Calculated properties

When AlRu₄Hf₆Y (P4/mmm) is calculated with r²SCAN, the volume is 18.8 Å³/atom.
When Ni4Hg2ZnAl2 (I4/mmm) is calculated with r²SCAN, the energy of formation is -0.28 eV/atom.
We ran r2SCAN+rVV10 on a film of Cu (111) on HfO₂ (110) (polar orthorhombic hafnia structure) (remark: this method failed a lab check: a work of adhesion's change between two substrates) and found that its work of separation is 1.30 J/m², its work of adhesion (at most twice the metal's surface energy) is 1.30 J/m² and its contact angle is 107 degrees.
When rutile-type RuO₂ (110)/rock-salt ThGe (100) is calculated with r2SCAN+rVV10, the work of separation is 4.39 J/m², the shortest distance across is 2.22 Å and the contact potential is 1.67 eV.
When the InAs–In₀.₁₈₇₅Al₀.₇₅Ga₀.₀₆₂₅As₀.₃₇₅Sb₀.₆₂₅ heterointerface on In₀.₇₅Al₀.₂₅As(001) is calculated with HSE06 + SOC, the electron barrier from the first layer into the second is 1.27 eV, the hole barrier from the first layer into the second is -0.137 eV, the theoretical first layer's gap is 0.316 eV and the theoretical second layer's gap is 1.45 eV.
We ran r2SCAN+rVV10 with HSE06 band edges on a cubic TaN (100) contact on tetragonal K₂UO₄ (001) (remark: this method failed a lab check: a barrier's change between two metals on one substrate) and found that its electron barrier is 0.666 eV and its hole barrier is 2.62 eV.
When a film of orthorhombic YAlO₃ (100) on cubic Y₂O₃ (110), coincidence cell 2 is calculated with r2SCAN+rVV10 with HSE06 band edges, the valence offset (film less substrate) is -0.555 eV and the conduction offset (film less substrate) is 1.12 eV.
When Cu3Au-type HfIr₃ (100)/cubic CaS (100), coincidence cell 2 is calculated with r2SCAN+rVV10, the shortest distance across is 2.43 Å and the interface dipole is 2.46 eV.